Sc₄CS₃ (I4/mmm, no. 139) by r2SCAN+D3(BJ) → calculated band gap Eg 0.00 eV
PtNi₂Cu₄ (R3m, no. 160) by r²SCAN → density of states N(E) averaged over approximately EF ± 0.4 eV 0.684 states/eV per atom, DOS spin polarization near EF -36.41 %, largest on-site spin moment 0.379 μB
L10 PdCd, neutral Cd on the Pd site (Cd_Pd), 32-atom simulation cell, Pd-rich chemical potentials by r²SCAN → E_f 2.11 eV
Pd₅Sn (R32, no. 155) by PBEsol → compression modulus 188 GPa